crystal & space group & case & theory & remark & result \\
\hline
Al₂SSe₂ & I4₁md, tetragonal & at 2 GPa & HSE06 & - & volume 25.7 Å³ per atom \\
B2 GaRu & Pm3̄m, cubic & +1.5% biaxial strain in the (001) plane & r²SCAN & - & density 10.35 g/cm³; mean distance to the nearest neighbour 2.611 Å; shortest distance from Ga to its first shell of neighbours 2.611 Å; longest distance from Ga to its first shell of neighbours 2.611 Å; strain normal to the (001) plane -1.507 % \\
BiBa₃As₄ & Immm, orthorhombic & - & r²SCAN & doubtful & density of states within about 0.2 eV of the Fermi level 0.325 states/eV per atom \\
NaP₃O₈ & C2/m, monoclinic & - & PBEsol & - & mean electron effective mass 0.70 electron masses \\